Calculated properties

ordered W0.5Mo0.5SeTe (space group P-6m2), uniaxial [1-100] strain of +1.5% / rVV10 / conduction-band effective mass: 0.49 m_0